Within DFT-PBEsol, a V_Sr[0] center in SrPtGe3 (#107) (25-atom cell) is found to have a mean outward NN displacement Δr around the defect of -0.032 angstrom and a largest displacement magnitude among host-lattice atoms of 0.088 angstrom.
A V_Zn[0] center in wurtzite zinc telluride (36-atom cell) was studied in DFT-PBEsol, where its mean outward NN displacement Δr around the defect equals -0.181 angstrom and its largest displacement magnitude among host-lattice atoms equals 0.229 angstrom.
Within DFT-PBE, a V_Cd[0] center (next to 2 Se and 2 Te) in Cd8SSeTe6 (#25) (32-atom cell) is found to have a mean outward NN displacement Δr around the defect of -0.211 angstrom and a largest displacement magnitude among host-lattice atoms of 0.304 angstrom.
Within DFT-PBEsol, a Cd_Pb[0] center in PbCdTe2 (#166) (28-atom cell) is found to have a mean outward NN displacement Δr around the defect of -0.121 angstrom and a largest displacement magnitude among host-lattice atoms of 0.125 angstrom.
Within DFT-PBEsol, a V_Ge[0] center (site 2 of 4) in Ge7Si3 (#44) (30-atom cell) is found to have a mean outward NN displacement Δr around the defect of -0.562 angstrom and a largest displacement magnitude among host-lattice atoms of 1.964 angstrom.
A V_Li[0] center (site 2 of 3) in Li5TiP3 (#2) (36-atom cell) was studied in DFT-PBE, where its mean outward NN displacement Δr around the defect equals -0.046 angstrom and its largest displacement magnitude among host-lattice atoms equals 0.282 angstrom.
Within DFT (LDA), a V_O[0] center (site 2 of 6) in Zr3NbO8 (#25) (24-atom cell) is found to have a mean outward NN displacement Δr around the defect of -0.079 angstrom and a largest displacement magnitude among host-lattice atoms of 0.315 angstrom.
Within DFT-PBE, a V_Ge[0] center (site 3 of 3) in Ge3Si5 (#160) (32-atom cell) is found to have a mean outward NN displacement Δr around the defect of -0.142 angstrom and a largest displacement magnitude among host-lattice atoms of 0.241 angstrom.
Within DFT (LDA), a V_N[0] center (site 1 of 2) in HfWN (#157) (27-atom cell) is found to have a mean outward NN displacement Δr around the defect of 0.004 angstrom and a largest displacement magnitude among host-lattice atoms of 0.030 angstrom.
Within DFT-PBEsol, a V_Al[0] center (site 1 of 2) in Ga3Al2As5 (#160) (40-atom cell) is found to have a mean outward NN displacement Δr around the defect of -0.224 angstrom and a largest displacement magnitude among host-lattice atoms of 0.340 angstrom.
Within PBE+D3(BJ), a Bi_Se[0] center (site 6 of 6) in BiSb3Se6 (#8) (30-atom cell) is found to have a mean outward NN displacement Δr around the defect of 0.066 angstrom and a largest displacement magnitude among host-lattice atoms of 0.131 angstrom.
Within DFT (r2SCAN), a Ga_Al[0] center in GaAlO3 (#9) (30-atom cell) is found to have a mean outward NN displacement Δr around the defect of 0.071 angstrom and a largest displacement magnitude among host-lattice atoms of 0.170 angstrom.